Simulation summary

Task: estimate the r²SCAN result for Hf4Ta2In5 (space group C2/c) (remark: doubtful: it includes the strain energy of another functional's geometry).
Answer: energy relative to the composition-weighted average of Ta<sub>6</sub>In<sub>5</sub> and Hf<sub>6</sub>In<sub>5</sub> in their P63/mmc forms -31.77 meV per atom